DFT results

a free-standing (-111) film of 6 cation layers cut from monoclinic (P21/c) HfO2, bare, doped with 1 Y for Hf and 1 interstitial H per 44 Å² cell, dopants in the outermost cation layer
functional: PBEsol on r2SCAN+rVV10 geometries
remark: the same calculation in r2SCAN+rVV10 missed its lab check
segregation energy from the film's middle (negative if favorable): -1.730 eV per Y